Computed values

r²SCAN on HSE06 geometries predicts that Ca on Al's site next to Si on Al's site in α-Al2O3 (R-3c) (charge +2, spin 1, about C1 symmetry, nucleus: Ca with 6 O at 2.07 to 2.35 Å, part of the defect, 4.13 Å from the atom with the most spin) (remark: the isotropic part lacks core polarization) has an a_iso for calcium-43 of -11.4 MHz and an anisotropic ⁴³Ca hyperfine constant b (A∥ = a + 2b) of -1.65 MHz.